crystal; space group; system; functional; remark; result
LiScF₄; #88; (001) surface, 10.0 Å thick film; HSE12s; -; theoretical E_g^dir 9.195 eV
Au5Ag6Ga; Immm; (001) surface, 11.9 Å film; HSE06 hybrid DFT; -; density of states within about 0.2 eV of the Fermi energy 0.271 states/eV per atom
Ru₂RhCo₃Al₆; #1; gallium dopant on a cobalt site (Ga(Co)) (site 1 of 3), on 1 of 9 sublattice sites; r2SCAN+rVV10; doubtful: the cells may be in different spin or electronic states, so their differences needn't come from the stated change; density of states within about 0.4 eV of the Fermi energy 0.267 states/eV per atom
Cs₂VF₄; #139; (100) surface, 6.3 Å thick film; HSE06 hybrid DFT; not the ground state; theoretical band gap E_g 1.6 eV
NaGaGeS4; I-4; Fe substituting for Ge, 1 in 4; DD-r2SCANH; -; "theoretical largest gap near E_F 1.757 eV; theoretical highest occupied to lowest unoccupied eigenvalue gap 1.757 eV; M_tot per cell 4 Bohr magnetons; highest spin magnetic moment among all atomic sites 3.537 Bohr magnetons"
Ba₂Ir₃O₉; #197; ruthenium dopant on an iridium site (Ru(Ir)), on 1 of 6 sublattice sites; r2SCAN meta-GGA; -; "a 9.440 Å; mean distance between the dopant and its 6 nearest neighbours 1.953 Å; change in average atomic volume -0.358 %"
TiMo₅Ge₂; #115; -; DFT (PBEsol); -; density of states within about 0.4 eV of the Fermi energy 0.461 states/eV per atom
Ba₂SrSeO₆; #225; (110) surface, 5.9 Å thick film; DFT (PBEsol); -; surface energy 1.0 J/m^2